Simulation summary

crystal, space group, case, expt., functional, result
cubic K2ZnZrO4, F-43m, 3 GPa, -, PET-MAD-S 1.6 (machine-learned potential), volume 21 Å³ per atom
cassiterite (SnO2), -, -, electron mass 0.3 m_e (density-of-states), GGA-PBEsol, electron effective mass 0.18 electron masses
zincblende CdS, -, -, "band gap 2.42 eV (sphalerite, 298 K)", PBE+D3(BJ), calculated band gap 1.1 eV
rhombohedral ordered Mg0.2Zn0.8S, R3m, ε_biax = +3% in the (0001) plane, -, GGA-PBE, volume 22 Å³ per atom
LiInTe2, R3m, -, "LiInTe2 (tetragonal, I-42d): density 4.87 g/cm³", GGA-PBEsol, lattice constant a 4.507 Å; lattice constant c 21.70 Å; density 4.919 g/cm³; mean distance to the nearest neighbour 2.702 Å; shortest distance from In to its first shell of neighbours 2.679 Å; longest distance from In to its first shell of neighbours 2.891 Å
ScTiCN, R3m, -, -, PET-MAD-S 1.6 (machine-learned potential), volume 11 Å³ per atom
β-quartz SiO2, -, "ε = +3% along [0001], all other strain components zero", "SiO2 (amorphous): electron mass 0.5 m_e (film, tunnelling effective mass, thermally grown thin oxide, Fowler-Nordheim tunnelling)", TPSS, electron effective mass 0.53 electron masses
Pb3C2Ge, P3m1, at 3 GPa, -, DFT-LDA, density of states within about 0.4 eV of the Fermi level 0.244 states/eV per atom
Sn2ZrTiO6, P4mm, -, -, PBEsol+U, calculated smallest direct gap 2.274 eV
trigonal HfTaS3Se, P3m1, -, -, DFT-LDA, density of states within about 0.2 eV of the Fermi level 0.376 states/eV per atom
SnGeO4, P321, on the lattice of SnSiO4, -, GGA-PBEsol, electron effective mass 0.41 electron masses
CsRbI8, Pc, -, -, DFT-LDA, formation energy -1.1 eV per atom